Calculated properties

* zircon-type ZrSiO4, interstitial H next to a substitutional Al impurity at the Si site (H_i–Al_Si), charge +1, spin 1/2, about C1 symmetry, nucleus: O with 1 Si at 1.64 Å and 2 Zr at 2.19 to 2.32 Å, 2.79 Å from the atom with the most spin: HSE06 a_iso(¹⁷O) -4.09 MHz, axial component of the ¹⁷O hyperfine tensor, (A∥ − A_iso)/2 -4.20 MHz, oxygen-17 quadrupole coupling constant (QCC) -2.33 MHz, asymmetry parameter η 0.32, Voronoi atomic spin population ρ 0.022 electrons, local s-channel spin population (PAW-sphere projection) 0.001 electrons
* T-phase (P42/nmc) ZrO2 (101) film with 6 layers of metal ions and vacuum on both sides, indexed on a 3.6 × 3.6 × 5.2 Å cell, with 2 H2O taken up on each face, doped with 2 Gd for Zr and 1 O vacancy per 45 Å² cell, dopants in the middle layers: LDA on r2SCAN+rVV10 geometries (remark: not checked against measurements; sensitive to the arrangement of H) size of the change in the vacuum-level discontinuity caused by doping 0.33 eV